First-principles data

We ran r2SCAN+rVV10 on anatase TiO2 with 1 N for O and 1 F for O in 16 formula units (lowest arrangement found, stress-free, space group Pmm2) (remark: not checked against measurements) and found that its maximum displacement of nitrogen atoms from their ideal sites is 0.01 Å.